Task: estimate the HISS result for a near-interface V_O–N defect in the m-HfO2(001)/a-SiO2 stack (at a depth of 5.9 Å in monoclinic HfO2 from interface 1) (remark: one site in one model; a metastable level in HSE06; the same calculation in HSE06 missed its lab check).
Answer: E_t − E_V (+1/0, m-HfO2) 2.56 eV and E_t − E_V (0/-1, m-HfO2) 2.82 eV